DFT results

## Ta₂Ge in I4/mcm, No. 140
PBEsol results
ρ_0λ along c: 11.68 10⁻¹⁶ Ω m²

## ZnZr₂ in P6₃/mmc, No. 194
PBEsol results
ρ_0λ along c: 10.20 10⁻¹⁶ Ω m²

## Al₂Ag₂La in I4/mmm, No. 139, same cell size and shape as LaAg₂Sn₂
r2SCAN results
ρ_0λ along c: 11.91 10⁻¹⁶ Ω m²

## Y₂La₃Cd in P4/mmm, No. 123
PBEsol results
ρ_0λ along c: 29.60 10⁻¹⁶ Ω m²

## Ca2P in I41/amd
r2SCAN results
ρ_0λ along c: 33.20 10⁻¹⁶ Ω m²

## Cu₅Pd in P6̄2m, No. 189
PBEsol results
ρ_0λ along c: 9.575 10⁻¹⁶ Ω m²

## In₄PdNi in P4/mmm, No. 123
r2SCAN results
ρ_0λ along c: 11.06 10⁻¹⁶ Ω m²

## AlNb₂ in I4/mcm, No. 140
PBEsol results
ρ_0λ along c: 10.41 10⁻¹⁶ Ω m²